| Compound | Symmetry | Method | Remark | ΔE relative to P6/mmm [meV atom⁻¹] |
|---|---|---|---|---|
| VSn | I4/mmm | HSE06 hybrid DFT | doubtful: it includes the strain energy of another functional's geometry | 61.40 |